[r²SCAN+rVV10] slab model of the antipolar orthorhombic Pbca Hf0.5Zr0.5O2 (001) surface (free-standing, 4 cation layers), Miller indices referred to a 10.0 × 5.2 × 5.1 Å cell, alternating Hf and Zr planes, clean surface (remark: not checked against measurements): mean bond length of surface oxygen with 2 cation neighbours = 2.00 Å, average Bader charge of 2-fold coordinated surface O = -1.26 e, mean bond length of surface oxygen with 3 cation neighbours = 2.12 Å, average Bader charge of 3-fold coordinated surface O = -1.32 e, mean bond length of surface oxygen with 4 cation neighbours = 2.23 Å, average Bader charge of 4-fold coordinated surface O = -1.36 e
[r²SCAN+rVV10] freestanding (101)-oriented HfO2 thin film 8 cation layers thick, cut from the ferroelectric orthorhombic Pca2_1 phase, c-axis polarization, 1×2 surface periodicity, positive face gaining and negative face losing 1 O²⁻ per 73 Å² (remark: not checked against measurements): mean bond length of oxygen with 2 cation neighbours on the positively polarised face = 1.99 Å, average q_Bader of O bound to 2 cations (P+ face) = -1.26 e, mean bond length of oxygen with 3 cation neighbours on the positively polarised face = 2.11 Å, average q_Bader of O bound to 3 cations (P+ face) = -1.32 e